When the (001) surface plane of SnGe5 in P2_1/m (10.1 Å slab, dangling bonds saturated with H) is calculated with hybrid DFT (HSE06), the IP is 4.69 eV.

We ran DFT (r2SCAN) on the (11-20) surface of Sr2AuN in R3m (5.7 Å film) and found that its IP is 2.63 eV.

We ran DFT (PBEsol) on the (100) surface plane of Ca2CdAsBi in Cmc2_1 (film thickness 8.9 Å) and found that its IP is 3.65 eV.

When the (11-20) surface plane of NaLiBe2P2 in P-3m1 (film thickness 7.3 Å) is calculated with HSEsol, the IP is 5.06 eV.

When the (010) surface of CdZn3S4 in Cm (3.9 Å film) is calculated with DFT (PBEsol), the IP is 6.27 eV.

When the (110) surface plane of Mg2ZnO3 in Cmc2_1 (film thickness 9.8 Å) is calculated with PBEsol+D3(BJ), the IP is 5.93 eV.

We ran DFT (r2SCAN) on the (001) surface plane of LiO2 in Pbca (film thickness 3.7 Å) and found that its IP is 6.50 eV.

We ran hybrid DFT (HSE06) on the (110) surface plane of InGaNAs in Pmc2_1 (film thickness 9.9 Å) and found that its IP is 5.54 eV.

We ran DFT (r2SCAN) on a Te-for-Br substitution (TeBr) in a sheet of CuC2NH2Br (doped with 16.7% tellurium) (remark: doubtful) and found that its IP is 4.41 eV.

We ran rVV10 on a two-dimensional crystal of Hf5SSe8Te in Cm (thickness of 2 layers) and found that its IP is 5.55 eV.

When a sheet of UB2O6 is calculated with HISS, the IP is 10.11 eV.

When the (010) surface of Rb2TlBr3 in Immm (10.1 Å film) is calculated with hybrid DFT (HSE06), the IP is 6.15 eV.

When the (110) surface of Fr2Pd3Te4 in Fmmm (6.0 Å film) is calculated with DFT (PBEsol), the IP is 3.28 eV.

When the (010) surface plane of CdSnGe2O6 in C2/c (film thickness 10.0 Å) is calculated with BLYP, the IP is 5.25 eV.

When the (11-20) surface plane of LaNiSb in P6_3/mmc (film thickness 8.7 Å) is calculated with HSEsol (remark: doubtful: this k-mesh is coarse for a metal), the IP is 4.05 eV.

When a sheet of SnTeS4 in P2/m (4 layers) is calculated with HSE06+D3, the IP is 6.28 eV.

We ran DFT (LDA) on the (010) surface plane of LiAuS2 in C2/m (film thickness 12.4 Å) and found that its IP is 5.05 eV.

When a (100)-oriented film of KMnF3 (around 9 Å in thickness) is calculated with DFT (LDA) (remark: not the ground state), the IP is 3.90 eV.

We ran DFT (PBEsol) on the (010) surface plane of Ti2N2O in Cmc2_1 (film thickness 12.0 Å) and found that its IP is 4.65 eV.

When a (110)-oriented film of LaCN2F (thickness t ≈ 13 Å (ordered-cell indices)) is calculated with hybrid DFT (HSE06), the IP is 6.00 eV.

When the (010) surface plane of Mg2AgInSe4 in Cm (film thickness 4.3 Å) is calculated with HISS, the IP is 6.67 eV.

When a two-dimensional crystal of Sn4Ge4Se5Te3 in Pm (1-layer) is calculated with r2SCAN+rVV10 (remark: doubtful), the IP is 4.24 eV.

When the (11-20) surface plane of In3Al2Sb5 in R3m (film thickness 6.8 Å) is calculated with hybrid DFT (HSE06), the IP is 5.10 eV.

We ran hybrid DFT (HSE06) on the (010) surface plane of Rb2CaZn2Se4 in C2/m (film thickness 6.2 Å) and found that its IP is 4.03 eV.

We ran DFT (LDA) on the (11-20) surface plane of La2NiZnO6 in R-3 (film thickness 11.0 Å) and found that its IP is 6.37 eV.

When the (010) surface plane of alpha-Li2IrO3 in C2/m (film thickness 12.6 Å) is calculated with hybrid DFT (HSE06) (remark: doubtful: this k-mesh is coarse for a metal), the IP is 6.20 eV.

We ran DFT (LDA) on the (100) surface of Cs2NbSeCl5 in I4mm (7.3 Å film) and found that its IP is 6.46 eV.

We ran DFT (PBEsol) on the (010) surface of InAlPSb in Cc (17.0 Å film) and found that its IP is 4.97 eV.

When the (010) surface plane of BaCaSi in Pnma (film thickness 12.5 Å) is calculated with BLYP, the IP is 2.50 eV.

When a (001)-oriented film of AgBS2 (≈9-Å-thick layer with the outermost S substituted by Se, indices in the ordered crystal's lattice basis) is calculated with DFT (r2SCAN), the IP is 6.14 eV.

When the (010) surface plane of Cs2BaCd2Se4 in C2/m (film thickness 8.9 Å) is calculated with DFT (PBEsol), the IP is 3.90 eV.

We ran DFT (r2SCAN) on a (100)-oriented film of HgZnS2 (≈10-Å-thick layer with the outermost S substituted by Se, indices in the ordered crystal's lattice basis) and found that its IP is 5.86 eV.